Calculated properties

PBEsol run on trigonal K3Nb2O9Ti in P-3m1, no. 164 finished: electronic density of states near the Fermi level (within about 0.4 eV) = 0.372 states/eV per atom
LDA run on orthorhombic Ba2GeSn(010) in Amm2, no. 38, 10.3 Å slab finished: work function = 1.67 eV
r²SCAN run on tetragonal Ag5HfMg4(101) in P4/mmm, no. 123, 12.5 Å slab finished: surface energy γ = 1.25 J m⁻²
WC run on NbPt2, (110) slab, thickness of about 10 Å, with substitution of the outermost Nb by Ta finished: electronic density of states near the Fermi level (within about 0.2 eV) = 0.599 states/eV per atom
PET-OMat-S (machine-learned potential) run on tetragonal N4NbTi4 in I4/m, no. 87 finished: lowest zone-center optical phonon frequency (negative if imaginary) = 140.3 cm^-1
HSE06 run on GdCuOSe in P4/nmm, (100) surface, 3.9 Å film finished: largest on-site spin moment = 6.900 μ_B
PBEsol run on orthorhombic RbSe2V in Fddd, no. 70, neutral vacant vanadium site (site 1 of 2), 32-atom supercell finished: average outward movement of the atoms coordinating the defect site = 0.082 Å, largest atomic shift in the host crystal = 0.191 Å
HSE06 run on tetragonal B2Nb3 in P4/mbm, no. 127 finished: electronic density of states near the Fermi level (within about 0.4 eV) = 0.232 states/eV per atom
revPBE0 run on monoclinic HgTe3Zn2 in Cm, no. 8, neutral vacant Hg site (site 1 of 2), 36-atom supercell (remark: doubtful: the k-mesh, or the interpolation on it, may be too coarse) finished: calculated largest gap near E_F = 1.213 eV, net spin magnetic moment per cell = 1.999 μ_B, largest on-site spin moment = 0.242 μ_B
PBE0 run on hexagonal GaInSTe in P-6m2, no. 187, As substitutional on Te, 1/8 substitution (remark: doubtful) finished: net spin magnetic moment per cell = 0.000 μ_B, largest on-site spin moment = 0.100 μ_B
HSE06 run on L12 Pt3Sn, Re substitutional on Sn, 1/8 substitution (remark: doubtful) finished: net spin magnetic moment per cell = 2.717 μ_B
HSE06 run on cubic Ta15W in Pm-3m, no. 221 finished: electronic density of states near the Fermi level (within about 0.4 eV) = 1.041 states/eV per atom
HSE06 run on orthorhombic Pt2Se2Y7(010) in Imm2, no. 44, 15.1 Å slab (remark: doubtful: it includes the strain energy of another functional's geometry) finished: surface energy γ = 1.48 J m⁻²
r²SCAN run on GaAl3BAs5 in R3m, (11-20) surface, 3.9 Å film finished: surface energy γ = 0.54 J m⁻²
rev-vdW-DF2 run on rhombohedral Al2As5B2Ga(11-20) in R3m, no. 160, 3.8 Å slab finished: calculated direct band gap = 1.246 eV
SCAN+rVV10 run on monoclinic CS2Se3Y6(010) in C2/m, no. 12, 11.6 Å slab (remark: doubtful: it includes the strain energy of another functional's geometry) finished: surface energy γ = 1.14 J m⁻²
WC run on cubic calcium nitride hydride(110) in Fd-3m, no. 227, 8.8 Å slab finished: E_vac − E_VBM = 2.40 eV
PBEsol+DMFT run on 1T-palladium diselenide, 2D form, number of layers: 1 finished: largest screened d-shell local moment in the paramagnetic phase = 0.000 μ_B, largest instantaneous d-shell magnetic moment = 0.986 μ_B
PBEsol run on PdNi2P in Cmcm finished: mean atomic volume = 11.7 A^3/atom
r²SCAN+rVV10 run on fluorite-type platinum dialuminide in Fm-3m, no. 225, Li substitutional on Al, 1/16 substitution (remark: doubtful: it includes the strain energy of another functional's geometry) finished: substitution energy E_sub = 0.98 eV
HISS run on Ir7Zn in Fm-3m, neutral Zn vacancy, 32-atom cell finished: electronic density of states near the Fermi level (within about 0.4 eV) = 0.560 states/eV per atom
vdW-DF-C09 run on trigonal Ag2FeO8RbV2 in P-3, no. 147, neutral interstitial Fe, 42-atom supercell (remark: not the ground state) finished: net spin magnetic moment per cell = 17 μ_B, largest on-site spin moment = 3.685 μ_B
r²SCAN run on rhombohedral AuBiSn2 in R-3m, no. 166 finished: mean atomic volume = 26.8 A^3/atom
HSE06 run on hexagonal Mg14SiZn in P-6m2, no. 187, neutral vacant Mg site (next to 10 Mg, 1 Si and 1 Zn), 32-atom supercell finished: electronic density of states near the Fermi level (within about 0.4 eV) = 0.348 states/eV per atom
LDA run on tetragonal C2MoTa in P4/mmm, no. 123 (remark: doubtful) finished: mixing energy relative to TaC and MoC in the Fm-3m structure = 2.341 meV atom⁻¹
r²SCAN run on TiAu, (100) film, about 14 Å thick (remark: doubtful) finished: work function = 4.33 eV
PBEsol run on tetragonal FeNi(100) in P4/nmm, no. 129, 3.7 Å slab finished: electronic density of states near the Fermi level (within about 0.2 eV) = 1.277 states/eV per atom, largest on-site spin moment = 2.734 μ_B
r²SCAN run on rhombohedral Ba2NbO6Tl in R-3, no. 148, neutral H at an interstitial site, 30-atom simulation cell, with respect to the elemental phases finished: defect formation enthalpy ΔH_f = 0.93 eV
HSE06 run on trigonal N4Nb3V(11-20) in P3m1, no. 156, 7.8 Å slab (remark: doubtful: it includes the strain energy of another functional's geometry) finished: surface energy γ = 1.29 J m⁻²
LDA run on monoclinic NO5Sc5 in C2/m, no. 12 finished: electronic density of states near the Fermi level (within about 0.4 eV) = 0.241 states/eV per atom
TM run on LuAuAl in P31m finished: electronic density of states near the Fermi level (within about 0.4 eV) = 0.490 states/eV per atom
N12-SX run on tetragonal In2N4ScY(100) in I-4m2, no. 119, 4.7 Å slab finished: EA = 2.30 eV